DFT results

gas-phase dissociative ionization e⁻ + GeMe3(CF3) → GeMe3⁺ + CF3 + 2 e⁻
functional: ωB97M-V//ωB97X-D3(BJ)
remark: not checked against measurements
thermochemical threshold energy at 0 K: 9.84 eV

gas-phase dissociative ionization e⁻ + ZrCl3(NHtBu) → ZrCl3 + NHtBu⁺ (rearranged) + 2 e⁻
functional: B2GP-PLYP-D3(BJ)//ωB97X-D3(BJ)
remark: not checked against measurements
thermochemical threshold energy at 0 K: 9.22 eV

gas-phase dissociative electron attachment e⁻ + AlH(nPr) → AlH⁻ + nPr
functional: PBE0-D3(BJ)//ωB97X-D3(BJ)
remark: not checked against measurements
thermochemical threshold energy at 0 K: 1.51 eV

gas-phase dissociative ionization e⁻ + SiF3(NHtBu) → SiF2(NHtBu) + F⁺ + 2 e⁻
functional: r2SCAN-D4//ωB97X-D3(BJ)
remark: not checked against measurements
thermochemical threshold energy at 0 K: 24.38 eV

gas-phase dissociative ionization e⁻ + Nb(NtBu)H → NbH + NtBu⁺ (rearranged) + 2 e⁻
functional: r2SCAN-D4//ωB97X-D3(BJ)
remark: not checked against measurements
thermochemical threshold energy at 0 K: 11.15 eV

the gas-phase dissociative ionization e⁻ + BMe3(PH3) → BMe3⁺ + PH3 + 2 e⁻
functional: PBE0-D3(BJ)//ωB97X-D3(BJ)
remark: not checked against measurements
thermochemical threshold energy at 0 K: 9.76 eV

the gas-phase dissociative electron attachment e⁻ + In(SiH3)3 → In(SiH3)2 + SiH3⁻
functional: CCSD(T)//ωB97X-D3(BJ)
remark: not checked against measurements
thermochemical threshold energy at 0 K: 1.22 eV

dissociative attachment of a free electron to RuH2F (gas phase, products RuHF⁻ and H)
functional: B2GP-PLYP-D3(BJ)//ωB97X-D3(BJ)
remark: not checked against measurements; a species has a lower, rearranged form
thermochemical threshold energy at 0 K: 0.33 eV

the gas-phase ion-pair formation e⁻ + Ga(OH) → Ga⁺ + OH⁻ + e⁻
functional: B2GP-PLYP-D3(BJ)//ωB97X-D3(BJ)
remark: not checked against measurements
thermochemical threshold energy at 0 K: 8.91 eV

reaction SiHCl2I(g) + e⁻ → SiHCl2(g) + I⁻(g)
functional: PBE0-D3(BJ)//ωB97X-D3(BJ)
remark: not checked against measurements
thermochemical threshold energy at 0 K: 0.14 eV

ZrH⁺ formation from gas-phase ZrH2 (e⁻ + ZrH2 → ZrH⁺ + H + 2e⁻)
functional: CCSD(T)//ωB97X-D3(BJ)
remark: not checked against measurements
thermochemical threshold energy at 0 K: 9.63 eV

the gas-phase ion-pair formation e⁻ + ZrCl(NMe2) → ZrCl⁺ + NMe2⁻ + e⁻
functional: B2GP-PLYP-D3(BJ)//ωB97X-D3(BJ)
remark: not checked against measurements; a ground state's spin is unsure
thermochemical threshold energy at 0 K: 10.18 eV

the gas-phase dissociative electron attachment e⁻ + MoCp2H → MoCpH⁻ + Cp
functional: ωB97M-V//ωB97X-D3(BJ)
remark: not checked against measurements
thermochemical threshold energy at 0 K: 4.09 eV

gas-phase dissociative ionization e⁻ + Al(CH2Ph)Cl2 → AlCl2 + CH2Ph⁺ + 2 e⁻
functional: ωB97M-V//ωB97X-D3(BJ)
remark: not checked against measurements
thermochemical threshold energy at 0 K: 10.26 eV

gas-phase dissociative attachment (e + HfCl3(NiPr2) → NiPr2 + HfCl3⁻)
functional: ωB97M-V//ωB97X-D3(BJ)
remark: not checked against measurements
thermochemical threshold energy at 0 K: 2.99 eV

the gas-phase dissociative ionization e⁻ + AlHFCl → AlHF⁺ + Cl + 2 e⁻
functional: ωB97M-V//ωB97X-D3(BJ)
remark: not checked against measurements
thermochemical threshold energy at 0 K: 12.78 eV

gas-phase dissociative ionization e⁻ + SiMe2(NH2)2 → SiMe(NH2)2 + CH3⁺ + 2 e⁻
functional: ωB97M-V//ωB97X-D3(BJ)
remark: not checked against measurements
thermochemical threshold energy at 0 K: 13.77 eV

electron-induced heterolytic cleavage RhO3 → RhO2⁺ + O⁻ in the gas phase
functional: PBE0-D3(BJ)//ωB97X-D3(BJ)
remark: not checked against measurements
thermochemical threshold energy at 0 K: 11.69 eV

gas-phase dissociative electron attachment e⁻ + 1,4-C6H4(NH2)2 → C6H7N2⁻ (SMILES [NH]c1ccc(N)cc1) + H, parent molecule: 1,4-diaminobenzene
functional: r2SCAN-D4//ωB97X-D3(BJ)
remark: not checked against measurements
thermochemical threshold energy at 0 K: 2.42 eV

reaction SiF2Cl2(g) + e⁻ → SiFCl2(g) + F⁻(g)
functional: B2GP-PLYP-D3(BJ)//ωB97X-D3(BJ)
remark: not checked against measurements
thermochemical threshold energy at 0 K: 3.33 eV

gas-phase dissociative electron attachment e⁻ + RuMeCl → RuCl + CH3⁻
functional: B2GP-PLYP-D3(BJ)//ωB97X-D3(BJ)
remark: not checked against measurements; a ground state's spin is unsure
thermochemical threshold energy at 0 K: 2.21 eV

the gas-phase dissociative electron attachment e⁻ + SiF2(OH) → SiF2⁻ + OH
functional: B2GP-PLYP-D3(BJ)//ωB97X-D3(BJ)
remark: not checked against measurements
thermochemical threshold energy at 0 K: 3.16 eV

gas-phase dissociative electron attachment e⁻ + Zr(MeCp)2Me(OMe) → Zr(MeCp)Me(OMe) + MeCp⁻
functional: ωB97M-V//ωB97X-D3(BJ)
remark: not checked against measurements
thermochemical threshold energy at 0 K: 2.35 eV

the gas-phase dissociative ionization e⁻ + GeMe3(OCH2CF3) → GeMe3⁺ + OCH2CF3 + 2 e⁻
functional: B2GP-PLYP-D3(BJ)//ωB97X-D3(BJ)
remark: not checked against measurements
thermochemical threshold energy at 0 K: 10.50 eV